| compound | system | functional | remark | O K-edge absorption intensity at the top of peak 1 of 2 (as a cross section) [Mb] | σ_abs at O K-edge peak 2 of 2 [Mb] |
|---|---|---|---|---|---|
| InGaZnO₄ (amorphous, quench rate = 3 K/ps) | O atom (neighbours Ga at 1.85 Å (which has 4 O), In at 2.06 Å (5 O), In at 2.26 Å (5 O); 3.21 Å from the defect) at an O vacancy (charge 0; the missing O was bonded to 3 In and 1 Zn; nearest metals Zn at 1.7 Å, In at 1.8 Å, In at 2.6 Å, In at 3.1 Å and In at 3.3 Å), 1 eV broadening applied, energy calibrant: measured ZnO peak | r2SCAN with a full core hole | not checked against measurements; a learned potential made the glass | 0.78 | 1.07 |
| amorphous In-Zn oxide (In:Zn = 5:1) | O atom (neighbours In at 2.06 Å (which has 5 O), In at 2.07 Å (6 O), In at 2.15 Å (6 O)), defect-free, quenched sample 7, 1 eV broadening, energy scale calibrated to ZnO's measured peak | LAK with a full core hole on r2SCAN geometries | not checked against measurements; a learned potential made the glass | 1.18 | 0.68 |